| Crystal | Space group | Case | Method | Remark | Result |
|---|---|---|---|---|---|
| monoclinic ZrO2 | P21/c | O vacancy defect paired with a Mg atom occupying a Zr lattice site (VO–MgZr), charge -1, spin 1/2, on the O site with 3 Zr at a mean 2.09 Å, about C1 symmetry, nucleus: O with 2 Zr at 2.00 to 2.03 Å and 1 Mg at 2.13 Å, 3.62 Å from the atom with the most spin | r2SCAN on HSE06 geometries | - | e²qQ/h for ¹⁷O 0.99 MHz; Voronoi atomic spin population ρ 0.028 electrons |
| ferroelectric orthorhombic HfO2 | - | Y atom occupying a Hf lattice site paired with a F atom occupying an O lattice site (YHf–FO), charge -1, spin 1/2, on the O site with 3 Hf at a mean 2.10 Å, about C1 symmetry, nucleus: Y with 7 O at 2.14 to 2.91 Å and 1 F at 2.36 Å, part of the defect, 3.88 Å from the atom with the most spin | HSE06 | hardly checked against measurements for such a metal; this charge is never the stable one; the electron may be partly the host's own; the isotropic part lacks core polarization | smallest-magnitude principal component of A(⁸⁹Y) -0.14 MHz; ⁸⁹Y principal hyperfine coupling constant (intermediate in magnitude) -0.20 MHz; ⁸⁹Y principal hyperfine coupling constant (largest in magnitude) -0.47 MHz |
| NH3 adsorbed on Rh(211) precovered with 1.7 (EtCp) per nm² | - | 1.78 nm² cell | optB88-vdW//rev-vdW-DF2 | the same calculation in rev-vdW-DF2 missed its lab check on clean surfaces; the clean surface's cell may differ in width | adsorption energy penalty vs. the clean surface (positive = weaker binding) 0.22 eV |
| polar o-ZrO2 co-doped on the cation sublattice with Mg (3.12%) and Ta (6.25%) | - | σ = 0, Zr29Ta2MgO64 SQS (one configuration), homogeneous P reversal through Pbcm, O anions traversing the metal planes | LDA | not checked against measurements | polarization reversal barrier 129.5 meV per formula unit; energy of the polarization-reversed state with respect to the starting state, for a fixed dopant arrangement -0.7 meV per formula unit; half the switched polarization along c 66.9 μC/cm² |
| gas-phase dissociative electron attachment e⁻ + SbH(tBu)2 → SbH(tBu) + tBu⁻ | - | - | r2SCAN-D4//ωB97X-D3(BJ) | not checked against measurements | thermochemical reaction threshold ΔE(0 K) 1.95 eV |
| In-Zn-O in the amorphous phase (In:Zn at. ratio 1:2) | - | O atom (bonded to 1 In and 3 Zn; 3.30 Å from the defect) at an O vacancy with one H 2.9 Å away (charge -1; as H on metal; the missing O was bonded to 1 In and 3 Zn; the metals nearest to the vacant site are Zn at 1.5 Å, Zn at 1.6 Å, Zn at 1.9 Å, In at 2.7 Å and In at 2.9 Å) | r2SCAN | not checked against measurements; a learned potential made the glass; metals trap two of the electrons, and in HSE06 such forms are almost never as stable as charge +1; without the cell's charged background, about 0.2 eV higher per unit of positive charge; with the core hole its sign may differ | initial-state O 1s core-level binding energy shift relative to the O average in the defect-free film 0.33 eV; initial-state chemical shift of the O 1s XPS binding energy from the same atom's defect-free value -0.09 eV |
| PH3 adsorbed on H-terminated 4H-SiC(000-1), with one H on each top C atom | - | 1.02 intact molecules per nm² | rev-vdW-DF2//r2SCAN+rVV10 | not checked against measurements | E_ad (negative values indicate attraction to the surface) -0.16 eV |
| second TS in the aqueous Cd-Te bond-breaking reaction between HCl and the Cd(OH)(H2O)2-TeH cluster model of CdTe | - | 3 further explicit waters, etchant at 1 mol/L, its parts already together, a path on which the metal first binds the new group; at this point: Cd-Te breaks | B3LYP-D4/C-PCM | - | cadmium–tellurium separation along the bond to the leaving group 3.736 Å; abs(ν_imag) 58 1/cm |
| gaseous AsCl2(OiPr)⁻ | - | doublet, anion of: dichloro(isopropoxy)arsine | ωB97X-D3(BJ) | - | OiPr spin population (Hirshfeld) 0.09 |
| Mg3CdTe4 | P-43m | Si interstitial (Si_i), alloy with an ordered atomic arrangement | G0W0@r2SCAN + r2SCAN+rVV10 relaxation energies | a lower state may be missing; spin-orbit coupling matters here, and is left out; the host's gap may be too narrow; not converged with the cell's size; not checked against measurements | transition level ε(+2/+1) measured from the VBM 1.59 eV; transition level ε(+1/0) measured from the VBM 1.74 eV; acceptor ionization energy (0/-1) 2.87 eV |
| hydroxylated wurtzite ZnO(0001) (5.6 bridging OH/nm²) | - | surface Zn atom (bonded to 4 O; 1.2 Å below the adsorbate-free surface's top heavy atom; one of 2 alike) beside intact adsorbed ClF3, adsorption density 0.92 nm⁻² | HSE06 ΔSCF on r2SCAN+rVV10 geometries | its lab check passed, but had no case like this; the slab has an unscreened polarization field; partly dissociated, with a bond stretched by over 18%; the slab's own field lowers the top's lines by roughly 0.2 eV against the substrate's; at best metastable, as a reacted form is lower; a bond of the surface opens | ΔBE(Zn 2p3/2) vs. the substrate peak 0.71 eV |
| the reaction Hf(cyclo[CCHCHCHCH])(NH)Cl* → Hf(NH)Cl* + cyclo[CCHCHCHCH]* on Hf/N-terminated HfN(100) | - | - | RPBE//rev-vdW-DF2 | this method puts whole depositions too far uphill | reaction energy E_rxn, non-interacting separate adsorbates 1.31 eV |
| bare (0001) surface of β-Si3N4 | - | band of the C-H stretch of CH3 bonded to two Si (the 2nd highest in wavenumber of 3 such; one mode per cell) at the reacting site after the step SiMe3(NMe2) → SiMe3* + NMe2*, cell area 1.5 nm² | rev-vdW-DF2 | the product may have lower forms | mean bond length ⟨r⟩ of the stretching bonds 1.109 Å |
| F-43m SiGe with [Be_Si] = 1.5×10²¹ cm⁻³ (6.25% of Si sites) | - | ordered alloy, neutral dopants in a periodic supercell, undoped r2SCAN lattice parameters, without SOC | r2SCAN | the same calculation in HSE06 missed its lab check | theoretical host band gap change from the same number of free holes alone (jellium countercharge, no dopant atoms) 0.064 eV; optical effective mass of the undoped host with the same number of holes in a jellium background 0.394 mₑ; unscreened intraband plasma energy ħω_p of the undoped host cell charged with an equal number of holes in jellium 3.20 eV |
| 7-cation-layer free-standing (100) slab of NaCl-type MgO (Fm-3m) | - | 1 Sr_Mg in a bare 3×3 cell of 79 Å², dopants in the first subsurface cation layer | r2SCAN on r2SCAN+rVV10 geometries | the same calculation in r2SCAN+rVV10 missed its lab check | Sr dopant segregation energy from the center of the film (negative favors segregation) -0.143 eV per Sr |
| surface step Al(CH3)3Br* + ZrBr3* → Al(CH3)2Br* + Zr(CH3)Br3* at the Al-terminated (110) facet of D0_23-type ZrAl3 | - | - | RPBE//rev-vdW-DF2 | this method puts whole depositions too far uphill | reaction energy E_rxn, non-interacting separate adsorbates -0.63 eV |